| Formula | Space group | Case | observed | Functional | Result |
|---|---|---|---|---|---|
| Al2Ga3As2P3 | #8 | - | - | DFT-LDA | directionally averaged hole effective mass (harmonic mean) 0.221 m₀; alloy formation enthalpy from the Cm parent compounds Ga3Al2P5 and Ga3Al2As5 9.997 meV per atom |
| Al2SeS | #156 | atomically thin sheet, 1-layer-thick film | - | MACE-MPA-0+D3(BJ) (machine-learned potential) | formation enthalpy -0.74 eV/atom |
| orthorhombic tridymite (silicon(IV) oxide) | #20 | (110) surface plane, t_film = 4.4 Å | SiO2 (amorphous): electron affinity = 0.9 eV (298 K) | DFT (PBE) | electron affinity (EA) 2.94 eV |
| B1 scandium monoantimonide | - | - | - | DFT (PBE) | average DOS within approximately ±0.2 eV of the Fermi level 0.180 states/eV per atom; average v_F 6.666 10⁵ m/s |